compound, space group, case, experimental value, functional, calculated band gap [eV]
2H-SiC, P63mc, +1.5% biaxial strain in the (10-10) plane, "unstrained SiC (2H, P63mc): band gap 3.3 eV", HSE06@PBE, 3.10
antifluorite disodium selenide, #225, +3% [001] uniaxial strain, -, GW (G₀W₀@PBE), 3.55